Computed values

According to PET-OMat-S (machine-learned potential), Zr2BN in Cmcm has a shear modulus (VRH average) of 124.0 GPa, an E_VRH of 307.1 GPa, a ν_VRH of 0.239, a v_L (polycrystal) of 7.369 km/s, a v_t (polycrystal) of 4.318 km/s and a Debye temperature derived from elastic moduli of 607.1 K.
At the PET-MAD-S 1.6+D3(BJ) (machine-learned potential) level, Na2PdBr6 in R-3 (on the lattice of Na2PdCl6) shows a shear modulus (VRH average) of 16.08 GPa, an E_VRH of 43.68 GPa, an elastic stiffness c11 of 72.43 GPa, an elastic stiffness c12 of 38.18 GPa, an elastic stiffness c13 of 43.41 GPa and an elastic stiffness c33 of 66.66 GPa.
At the PET-OMAD-S (machine-learned potential) level, YTi3N4 in P6_3/mmc, no. 194 shows a shear modulus (VRH average) of 144.4 GPa, an E_VRH of 358.9 GPa, an elastic stiffness c11 of 405.9 GPa, an elastic stiffness c12 of 136.7 GPa, an elastic stiffness c13 of 151.8 GPa and an elastic stiffness c33 of 401.2 GPa.
At the PET-OMAD-S (machine-learned potential) level, IrPt in R-3m shows a shear modulus (VRH average) of 147.7 GPa, an E_VRH of 379.5 GPa, a relative energy vs. the I41/amd polymorph of 4.87 meV atom⁻¹, a ν_VRH of 0.284, a v_L (polycrystal) of 4.707 km/s and a v_t (polycrystal) of 2.583 km/s.
At the r²SCAN level, BiAlO3 in P21/m shows a shear modulus (VRH average) of 45.99 GPa, an E_VRH of 115.2 GPa, a ν_VRH of 0.253, a v_L (polycrystal) of 4.396 km/s and a v_t (polycrystal) of 2.529 km/s.
According to MACE-MPA-0 (machine-learned potential), CdCN2 in R-3m, no. 166 has a shear modulus (VRH average) of 23.21 GPa, an E_VRH of 64.10 GPa, an elastic stiffness c11 of 102.0 GPa, an elastic stiffness c12 of 62.43 GPa, an elastic stiffness c13 of 77.15 GPa and an elastic stiffness c33 of 237.0 GPa.
At the SevenNet-0 (machine-learned potential) level, LiCuHgSnTe4 in I-4 shows a shear modulus (VRH average) of 8.49 GPa, an E_VRH of 23.32 GPa, an elastic stiffness c11 of 41.33 GPa, an elastic stiffness c12 of 29.58 GPa, an elastic stiffness c13 of 26.64 GPa and an elastic stiffness c33 of 33.48 GPa.
According to PET-OMAD-S (machine-learned potential), Hf2Zr2C3O in R-3m, no. 166 (at 15 GPa) has a shear modulus (VRH average) of 155.6 GPa, an E_VRH of 391.1 GPa, an elastic stiffness c11 of 472.6 GPa, an elastic stiffness c12 of 150.8 GPa, an elastic stiffness c13 of 188.7 GPa and an elastic stiffness c33 of 410.7 GPa.
At the r²SCAN level, pyrochlore Pb2Ta2O7 shows a shear modulus (VRH average) of 91.76 GPa, an E_VRH of 233.9 GPa, an elastic stiffness c11 of 272.6 GPa, an elastic stiffness c12 of 123.4 GPa and an elastic stiffness c44 of 105.3 GPa.
According to r²SCAN+rVV10, ZrTe5 in Cmcm, no. 63 has a shear modulus (VRH average) of 11.59 GPa, an E_VRH of 30.01 GPa and a ν_VRH of 0.295. Experiment gives ZrTe5 (Cmcm) a Young's modulus of 110 GPa (orthorhombic, single crystal, 298 K, approximate value, flexural, vibrating reed).
At the MACE-MPA-0 (machine-learned potential) level, CdHg3STe3 in Amm2, no. 38 shows a shear modulus (VRH average) of 13.74 GPa, an E_VRH of 36.55 GPa, a ν_VRH of 0.331, a v_L (polycrystal) of 2.815 km/s, a v_t (polycrystal) of 1.417 km/s and a Debye temperature derived from elastic moduli of 145.7 K.
At the PET-OMat-S (machine-learned potential) level, Sc4AgNi2Mg in R-3m, no. 166 shows a shear modulus (VRH average) of 19.61 GPa, an E_VRH of 54.28 GPa, an elastic stiffness c11 of 112.1 GPa, an elastic stiffness c12 of 66.41 GPa, an elastic stiffness c13 of 62.28 GPa and an elastic stiffness c33 of 98.71 GPa.
At the PET-MAD-S 1.6 (machine-learned potential) level, Cu2HgSnSe4 in I-4 shows a shear modulus (VRH average) of 19.45 GPa, an E_VRH of 52.39 GPa, an elastic stiffness c11 of 71.06 GPa, an elastic stiffness c12 of 49.57 GPa, an elastic stiffness c13 of 50.06 GPa and an elastic stiffness c33 of 71.99 GPa.
At the MACE-MPA-0 (machine-learned potential) level, VW3N5 in Cm (remark: doubtful: it relaxed to a cell whose proportions differ from the given one's by over 8%) shows a shear modulus (VRH average) of 67.43 GPa, an E_VRH of 184.7 GPa, a ν_VRH of 0.369, a v_L (polycrystal) of 5.315 km/s, a v_t (polycrystal) of 2.420 km/s and a Debye temperature derived from elastic moduli of 367.7 K.
At the PET-OMat-S (machine-learned potential) level, Ti5Cu3Pt2 in P3m1 shows a shear modulus (VRH average) of 30.09 GPa, an E_VRH of 83.73 GPa, an elastic stiffness c11 of 150.6 GPa, an elastic stiffness c12 of 115.0 GPa, an elastic stiffness c13 of 100.8 GPa and an elastic stiffness c33 of 237.7 GPa.
According to SevenNet-l3i5 (machine-learned potential), Sr4Cr2C in I4_1/amd, no. 141 (remark: not the ground state) has a shear modulus (VRH average) of 15.40 GPa, an E_VRH of 37.46 GPa, an elastic stiffness c11 of 50.01 GPa, an elastic stiffness c12 of 13.33 GPa, an elastic stiffness c13 of 15.66 GPa and an elastic stiffness c33 of 22.55 GPa.